Computed values

## Bi<sub>2</sub>Li<sub>3</sub>S<sub>6</sub>Tb (space group C2/m)
r2SCAN meta-GGA results
ΔE<sub>f</sub>: -1.3 eV atom⁻¹

## Ge<sub>2</sub>RhY (space group Immm)
r2SCAN meta-GGA results
ΔE<sub>f</sub>: -0.9 eV atom⁻¹

## Br<sub>8</sub>K<sub>6</sub>Tl (space group P-31m)
r²SCAN+rVV10 results
ΔE<sub>f</sub>: -1.7 eV atom⁻¹

## Ca<sub>3</sub>Ge<sub>4</sub>Ir<sub>4</sub> (space group Immm)
r2SCAN meta-GGA results
ΔE<sub>f</sub>: -0.7 eV atom⁻¹

## AsTeY<sub>2</sub> (space group P6<sub>3</sub>/mmc)
r²SCAN+rVV10 results
ΔE<sub>f</sub>: -1.8 eV atom⁻¹

## TaW3 (space group R-3m)
r2SCAN meta-GGA results
ΔE<sub>f</sub>: -0.1 eV atom⁻¹

## C7H6CuN4 (space group Cmcm)
r²SCAN+rVV10 results
ΔE<sub>f</sub>: 0.1 eV atom⁻¹

## N<sub>2</sub>Ra<sub>2</sub>Sr (space group P-3m1)
r²SCAN+rVV10 results
ΔE<sub>f</sub>: -0.5 eV atom⁻¹

## Ba<sub>2</sub>SSe<sub>3</sub>Si (space group P2<sub>1</sub>/m)
r²SCAN+rVV10 results
ΔE<sub>f</sub>: -1.8 eV atom⁻¹

## K<sub>2</sub>Pd<sub>3</sub>Te<sub>4</sub> (space group Fmmm)
r²SCAN+rVV10 results
ΔE<sub>f</sub>: -0.7 eV atom⁻¹

## CaNaPaS<sub>4</sub> (space group Imma)
r²SCAN+rVV10 results
ΔE<sub>f</sub>: -1.9 eV atom⁻¹

## AgHfSc (space group C2/m)
r2SCAN meta-GGA results
ΔE<sub>f</sub>: -0.1 eV atom⁻¹